DFT results

We ran r²SCAN on La2CoN3 (Immm) and found that its absorption cross section per unit volume of a small sphere in water from 400 to 700 nm is 13 μm²/μm³ and its absorption cross section per unit volume of a small sphere in water from 700 to 1350 nm is 8.2 μm²/μm³.
When the rubidium sodium neptunium bromide RbNa₂NpBr₆ (R3) is calculated with r²SCAN+rVV10 shifted to the HSE06 gap, the zero-frequency electronic refractive index is 1.69, the electronic part of the relative permittivity (ε_el) is 2.85, the index of refraction n for 589 nm light is 1.71, the birefringence Δn at long wavelengths is 0.015, the optical anisotropy Δn (589 nm) is 0.019 and the ν_d is 38.